DFT results

Formula; System; Method; Remark; Result
InGaZnO4 (amorphous, low density, 5.24 g/cm³); "O atom (bonded to 1 In and 2 Ga; 3.76 Å from the defect) at interstitial H (charge -1; as a hydroxyl; nearest metals Zn at 2.4 Å, Zn at 2.4 Å, Ga at 2.6 Å, In at 2.9 Å and In at 3.5 Å)"; LAK on r2SCAN geometries; "such values missed their lab check; a learned potential made the glass; it may ionize in a larger cell; metals trap two of the electrons, and in HSE06 such forms are almost never as stable as charge +1"; oxygen-17 quadrupolar coupling C_Q 4.58 MHz
the third transition state in the aqueous cleavage of the Si-O bond of Si(OH)3-OH by two HF; "3 further explicit waters, etchant at 1 mol/L, its parts already together, associative path; at this point: Si-O breaks"; ωB97M-V/SMD//B3LYP-D4; -; "Wiberg index of the scissile Si–O bond to the leaving group 0.24; intrinsic atomic orbital partial charge on the central silicon atom 1.96 e; intrinsic atomic orbital (IAO) charge of the departing oxygen -0.74 e"
gallium nitride (GaN); W_i, total magnetic moment 0 μB for q = +4 and 1 μB for q = +3, metastable configuration at q = +3; DD-r2SCAN + one-dimensional multiphonon theory with HSE06 coupling; "the carrier changes its orbital on the way; the repulsion is overstated; such values missed their lab check badly, and real capture can be far faster"; σ_p (direct multiphonon, 300 K, q = +3) 1.6e-23 cm²
bare (10-10) face of hexagonal wurtzite ZnO; reaction ZnCl2(CH3CN)* + CH3CN(g) → ZnCl2(CH3CN)2* at a top Zn atom (originally bonded to 3 O), lateral cell area of 1.34 nm²; ωB97M-V//r2SCAN+rVV10; "not checked against measurements; a state may be metastable"; reaction energy of the ligand's uptake -0.48 eV
an interstitial O2 molecule in amorphous In-Ga-Zn oxide (In:Ga:Zn = 2:1:3); at a site beside a void where it rests at charge 0 as a triplet O2 molecule, with O bonded to Zn at 2.32 Å, and O bonded to Zn at 2.35 Å; DD-PBE0; "a learned potential made the glass; not checked against measurements, and a related check on crystals missed; one site in one model"; charge-state transition level (−2/−1) under the CBM 1.23 eV
3-layer GaSe slab with the stacking sequence AbbA BccB CaaC; stacking written from the bottom layer up, anion sites capitalized; optB86b-vdW; not checked against measurements; "average electrostatic potential at the atoms of layer 2 relative to those of layer 1 (layers numbered from the bottom) -14.2 mV; average electrostatic potential at the atoms of layer 3 relative to those of layer 2 (layers numbered from the bottom) -33.5 mV"
the gas-phase reaction Hf(NMe2)3(OH) → Hf(NMe2)2(OH) + NMe2; -; a collision-limit estimate on PBE0-D3(BJ); not checked against measurements; "common logarithm of an upper bound on the high-pressure-limit rate constant in s⁻¹ at 200 °C -21.3; common logarithm of an upper bound on the high-pressure-limit rate constant in s⁻¹ at 300 °C -14.2; common logarithm of an upper bound on the high-pressure-limit rate constant in s⁻¹ at 400 °C -9.2"
amorphous SiO2 with 4.1 OH per 100 Å² of surface; reaction O-H* + MoOCl4 → O-MoOCl3* + HCl, 1.45 nm² surface unit cell, gas-phase pressure of 10 Pa; transition-state theory on ωB97M-V//r2SCAN+rVV10; "r2SCAN+rVV10 missed its lab check on sticking probabilities; one patch of a glass that a learned potential made; the slab has a lower form"; "Arrhenius activation energy of the reaction from the adsorbed state at 250 °C 0.53 eV; lg(k/s⁻¹) for the reaction starting from the adsorbed state, 250 °C 7.2; log10 of the backward rate constant (s⁻¹) at 250 °C 11.2; log10 of the reaction probability per surface collision at 250 °C -1.7"
β-phase ZrF4(100); reaction Zr(C2H5)4* → Zr vacancy + Zr(C2H5)4(g) at a top Zr atom (originally bonded to 6 F), lateral cell area of 1.54 nm²; RPBE//r2SCAN+rVV10; not checked against measurements; etch product desorption energy -1.59 eV
bare NiAl(110) surface; "surface Ni atom (bonded to 6 Al and 3 Ni, and to O of the adsorbate; 0.2 Å below the adsorbate-free surface's top heavy atom) beside intact adsorbed SO2, surface coverage 1.08 nm⁻²"; r2SCAN on r2SCAN+rVV10 geometries; -; "Bader charge on Ni in the ground state -1.31 e; Bader charge on Ni in the core-hole state, including the charge of the hole -0.62 e"
monoclinic (P21/c) HfO2 with Sc on 12.5% of the cation sites and Ta on 12.5% of the cation sites; stress-free, one quasi-random Hf24Sc4Ta4O64 cell; DFT-LDA; not checked against measurements; one third of the trace of the optical dielectric tensor 5.13
amorphous mixed oxide of indium, gallium and zinc in the atomic proportions 1:2:1; "O atom (bonded to 2 Ga and 1 Zn; 2.52 Å from the defect) at interstitial H (charge -1; as H on metal; nearest metals Ga at 1.7 Å, Zn at 1.7 Å, Ga at 2.5 Å, Zn at 2.7 Å and Ga at 3.0 Å)"; r2SCAN meta-GGA; "not checked against measurements; a learned potential made the glass; usually not the lowest form at this charge; includes a lasting rearrangement of the glass; without the cell's charged background, about 0.2 eV higher per unit of positive charge; with the core hole its sign may differ"; "initial-state chemical shift of the O 1s binding energy from its mean in the defect-free film 0.18 eV; ΔE_B(O 1s, initial state) with respect to the same site in the defect-free cell 0.11 eV"